HSE06-D3(BJ)//r²SCAN+rVV10 gives the reaction O-AlMe(OiPr)* + N2O → O-Al(OMe)(OiPr)* + N2 (oxidant's insertion; following O-H* + AlMe2(OiPr) → O-AlMe(OiPr)* + CH4; the grafted Al is bonded to one O and one OH of the surface) on α-cristobalite SiO2(101) with 4.9 single silanols per nm² (1.63 nm² cell) a lowest unoccupied level of the slab (after the step, with any gaseous product gone, relative to vacuum) of -1.33 eV.